Computed values

[r2SCAN+rVV10 with HSE06 band edges] P-3m1 La2O3(01-11) on R-3m RbHoS2(11-20), fit 2 (remark: 4f levels left out): valence-band edge of La2O3 above that of RbHoS2 = -1.29 eV, conduction-band edge of La2O3 above that of RbHoS2 = 0.833 eV
[r2SCAN+rVV10 with HSE06 band edges] film of Fm-3m NaCl (100) on R-3m NaErS2 (10-14) (remark: 4f levels left out): valence-band edge of NaCl above that of NaErS2 = -2.58 eV, conduction-band edge of NaCl above that of NaErS2 = 0.962 eV
[r2SCAN+rVV10 with HSE06 band edges] film of Fm-3m KF (100) on P4/nmm LaOCl (001): valence-band edge of KF above that of LaOCl = -0.0119 eV, conduction-band edge of KF above that of LaOCl = 2.79 eV
[r2SCAN+rVV10 with HSE06 band edges] film of P63/mmc InGaO3 (0001) on P63/mmc InSe (0001): valence-band edge of InGaO3 above that of InSe = -1.30 eV, conduction-band edge of InGaO3 above that of InSe = 0.872 eV
[r2SCAN+rVV10 with HSE06 band edges] film of P63mc CdSe (10-10) on P2/c ScTaO4 (11-1): valence-band edge of CdSe above that of ScTaO4 = 2.66 eV, conduction-band edge of CdSe above that of ScTaO4 = -1.67 eV
[r2SCAN+rVV10 with HSE06 band edges] film of Fm-3m CaF2 (110) on P2/c YTaO4 (001): valence-band edge of CaF2 above that of YTaO4 = -2.09 eV, conduction-band edge of CaF2 above that of YTaO4 = 1.77 eV
[r2SCAN+rVV10 with HSE06 band edges] film of R-3c Al2O3 (01-12) on C2/c ZnSiO3 (100), coincidence cell 2: valence-band edge of Al2O3 above that of ZnSiO3 = -0.120 eV, conduction-band edge of Al2O3 above that of ZnSiO3 = 2.53 eV
[r2SCAN+rVV10 with HSE06 band edges] film of F-43m InAs (100) on Fm-3m LaP (100): valence-band edge of InAs above that of LaP = 0.239 eV, conduction-band edge of InAs above that of LaP = 0.455 eV
[r2SCAN+rVV10 with HSE06 band edges] film of I-4 ZnGa2Se4 (100) on Pm-3m SrTiO3 (100): valence-band edge of ZnGa2Se4 above that of SrTiO3 = -1.49 eV, conduction-band edge of ZnGa2Se4 above that of SrTiO3 = -2.40 eV
[r2SCAN+rVV10 with HSE06 band edges] film of I-42d CuGaS2 (110) on F-43m GaP (110): valence-band edge of CuGaS2 above that of GaP = -0.181 eV, conduction-band edge of CuGaS2 above that of GaP = -0.210 eV
[r2SCAN+rVV10 with HSE06 band edges] film of Pm-3m SrTiO3 (110) on C2/m Zn2V2O7 (021): valence-band edge of SrTiO3 above that of Zn2V2O7 = -0.129 eV, conduction-band edge of SrTiO3 above that of Zn2V2O7 = -0.245 eV
[r2SCAN+rVV10 with HSE06 band edges] film of P21/c ZrO2 (11-1) on P2/c InTaO4 (11-1): valence-band edge of ZrO2 above that of InTaO4 = 0.717 eV, conduction-band edge of ZrO2 above that of InTaO4 = 0.559 eV
[r2SCAN+rVV10 with HSE06 band edges] film of Pm-3m PbTiO3 (100) on F-43m YNiSb (100): valence-band edge of PbTiO3 above that of YNiSb = -2.56 eV, conduction-band edge of PbTiO3 above that of YNiSb = -0.253 eV
[r2SCAN+rVV10 with HSE06 band edges] film of P21/c HfO2 (11-1) on F-43m CdTe (100): valence-band edge of HfO2 above that of CdTe = -3.21 eV, conduction-band edge of HfO2 above that of CdTe = 1.17 eV
[r2SCAN+rVV10 with HSE06 band edges] film of C2/m Ga4GeO8 (20-1) on Pnnm InS (010): valence-band edge of Ga4GeO8 above that of InS = -2.31 eV, conduction-band edge of Ga4GeO8 above that of InS = 0.0536 eV
[r2SCAN+rVV10 with HSE06 band edges] film of Pm-3m CsCl (110) on Pbam Ca2SnO4 (010): valence-band edge of CsCl above that of Ca2SnO4 = -0.967 eV, conduction-band edge of CsCl above that of Ca2SnO4 = 1.15 eV
[r2SCAN+rVV10 with HSE06 band edges] film of F-43m CdTe (110) on P21/c Ag2SiS3 (001), coincidence cell 2: valence-band edge of CdTe above that of Ag2SiS3 = 0.265 eV, conduction-band edge of CdTe above that of Ag2SiS3 = -0.952 eV
[r2SCAN+rVV10 with HSE06 band edges] film of P-3m1 MgCl2 (0001) on R-3m KDyS2 (10-14) (remark: 4f levels left out): valence-band edge of MgCl2 above that of KDyS2 = -3.79 eV, conduction-band edge of MgCl2 above that of KDyS2 = 0.0552 eV
[r2SCAN+rVV10 with HSE06 band edges] film of Fm-3m KBr (100) on Pm-3m Na3OCl (100): valence-band edge of KBr above that of Na3OCl = -1.78 eV, conduction-band edge of KBr above that of Na3OCl = 0.0780 eV
[r2SCAN+rVV10 with HSE06 band edges] film of Fm-3m LiI (100) on P-3m1 Ba5Ta4O15 (0001): valence-band edge of LiI above that of Ba5Ta4O15 = 1.11 eV, conduction-band edge of LiI above that of Ba5Ta4O15 = 1.72 eV
[r2SCAN+rVV10 with HSE06 band edges] Pnma NaMgF3(001) on Pnma GdScO3(100) (remark: 4f levels left out): valence-band edge of NaMgF3 above that of GdScO3 = -3.69 eV, conduction-band edge of NaMgF3 above that of GdScO3 = -0.368 eV
[r2SCAN+rVV10 with HSE06 band edges] P-3m1 La2O3(0001) on Fdd2 Au2O3(010): valence-band edge of La2O3 above that of Au2O3 = -0.329 eV, conduction-band edge of La2O3 above that of Au2O3 = 2.44 eV
[r2SCAN+rVV10 with HSE06 band edges] Fm-3m KF(100) on R-3m Sr3P2O8(01-15), fit 2: valence-band edge of KF above that of Sr3P2O8 = -1.61 eV, conduction-band edge of KF above that of Sr3P2O8 = -0.749 eV
[r2SCAN+rVV10 with HSE06 band edges] film of Cmcm CaSO4 (010) on P21 HfZrO4 (001) [ferroelectric hafnia (100)]: valence-band edge of CaSO4 above that of HfZrO4 = -0.462 eV, conduction-band edge of CaSO4 above that of HfZrO4 = 2.04 eV
[r2SCAN+rVV10 with HSE06 band edges] film of P42/mnm ZnSb2O6 (101) on R-3c TeO3 (01-12), coincidence cell 2: valence-band edge of ZnSb2O6 above that of TeO3 = 0.894 eV, conduction-band edge of ZnSb2O6 above that of TeO3 = 0.560 eV
[r2SCAN+rVV10 with HSE06 band edges] Fm-3m CaS(100) on Fdd2 Au2O3(110): valence-band edge of CaS above that of Au2O3 = 0.155 eV, conduction-band edge of CaS above that of Au2O3 = 1.05 eV
[r2SCAN+rVV10 with HSE06 band edges] film of Fm-3m SrF2 (110) on Pbcn MgTe2O5 (110), coincidence cell 2: valence-band edge of SrF2 above that of MgTe2O5 = -3.33 eV, conduction-band edge of SrF2 above that of MgTe2O5 = 2.47 eV
[r2SCAN+rVV10 with HSE06 band edges] film of P4/nmm BaHI (001) on F-43m AlAs (110): valence-band edge of BaHI above that of AlAs = -0.442 eV, conduction-band edge of BaHI above that of AlAs = 1.07 eV
[r2SCAN+rVV10 with HSE06 band edges] film of Pm-3m BaSnO3 (100) on F-43m CdS (100), coincidence cell 2: valence-band edge of BaSnO3 above that of CdS = -1.00 eV, conduction-band edge of BaSnO3 above that of CdS = -0.527 eV
[r2SCAN+rVV10 with HSE06 band edges] film of P63mc CdS (11-20) on P2/c ScTaO4 (010): valence-band edge of CdS above that of ScTaO4 = 1.78 eV, conduction-band edge of CdS above that of ScTaO4 = -1.82 eV
[r2SCAN+rVV10 with HSE06 band edges] film of P-3m1 MgI2 (01-11) on P42/mnm MnF2 (100): valence-band edge of MgI2 above that of MnF2 = 0.627 eV, conduction-band edge of MgI2 above that of MnF2 = -0.0520 eV
[r2SCAN+rVV10 with HSE06 band edges] P-3m1 SnSe2(0001) on P4/nmm SrTiN2(001): valence-band edge of SnSe2 above that of SrTiN2 = -0.624 eV, conduction-band edge of SnSe2 above that of SrTiN2 = -1.27 eV